Calculated properties

WRuCu2 (I-4m2, tetragonal)
functional: PET-OMat-S (machine-learned potential)
softest optical mode frequency at q = 0 (negative if unstable): 135.8 1/cm

VIr3 (Pmmn, orthorhombic)
functional: r2SCAN meta-GGA
DOS within ~0.2 eV of E_F: 0.556 states/eV per atom
ΔE relative to P63/mmc: 57.32 meV per atom